formula  symmetry  system  method  result
Pd₄Zr₂HfAs₄  No. 1  neutral As-on-Zr antisite (15-fold site), relative to the pure elements, supercell of 33 atoms  MACE-MPA-0 (machine-learned potential)  energy of formation 3.11 eV
ZrLa₇  No. 225  substitutional Lu on the La site (next to 12 La), 1/28 substitution  DFT-PBEsol  mean density of states in a window of roughly ±0.4 eV centred on E_F 1.506 states/eV per atom